Calculated properties

Compound & Case & Functional & ⟨d(B–Si)⟩ over 4 Si neighbors of the defect B [Å] \\
\hline
4H-SiC & S atom occupying a C lattice site neighboring a B atom occupying a C lattice site (S_{C}–B_{C}), 4H polytype, charge +1, Cs symmetry & HSE06 at r²SCAN's lattice & 1.904 \\